First-principles data

InSn4Bi4Sb3 (P3m1)
functional: r2SCAN+rVV10
mean ε2 of the transitions between bands from 800 to 2500 nm: 123.3
mean absorption of a small sphere in water from 700 to 1350 nm: 1.3 μm² per μm³
mean absorption of a small sphere in water from 400 to 700 nm: 5.5 μm² per μm³

MnSb7 (R-3m)
functional: r2SCAN
mean ε2 of the transitions between bands from 800 to 2500 nm: 99.9
mean absorption of a small sphere in water from 700 to 1350 nm: 1.4 μm² per μm³
mean absorption of a small sphere in water from 400 to 700 nm: 5.1 μm² per μm³

CaRhIn2 (Cmcm)
functional: r2SCAN
mean ε2 of the transitions between bands from 800 to 2500 nm: 29.0
mean absorption of a small sphere in water from 700 to 1350 nm: 5.6 μm² per μm³
mean absorption of a small sphere in water from 400 to 700 nm: 21.9 μm² per μm³

Ti2Ni2Sn (P42/mnm)
functional: r2SCAN
mean ε2 of the transitions between bands from 800 to 2500 nm: 45.1
mean absorption of a small sphere in water from 700 to 1350 nm: 3.3 μm² per μm³
mean absorption of a small sphere in water from 400 to 700 nm: 12.0 μm² per μm³

rocksalt YTe (Fm-3m)
functional: r2SCAN
mean ε2 of the transitions between bands from 800 to 2500 nm: 2.1
mean absorption of a small sphere in water from 700 to 1350 nm: 15.6 μm² per μm³
mean absorption of a small sphere in water from 400 to 700 nm: 29.9 μm² per μm³

Zr2CN (R-3m)
functional: r2SCAN
mean ε2 of the transitions between bands from 800 to 2500 nm: 2.3
mean absorption of a small sphere in water from 700 to 1350 nm: 12.5 μm² per μm³
mean absorption of a small sphere in water from 400 to 700 nm: 22.8 μm² per μm³

BSb3N (P-3)
functional: r2SCAN
mean ε2 of the transitions between bands from 800 to 2500 nm: 37.8
mean absorption of a small sphere in water from 700 to 1350 nm: 3.2 μm² per μm³
mean absorption of a small sphere in water from 400 to 700 nm: 9.8 μm² per μm³

SrCa4Ir (I4/m)
functional: r2SCAN
mean ε2 of the transitions between bands from 800 to 2500 nm: 26.9
mean absorption of a small sphere in water from 700 to 1350 nm: 7.8 μm² per μm³
mean absorption of a small sphere in water from 400 to 700 nm: 46.6 μm² per μm³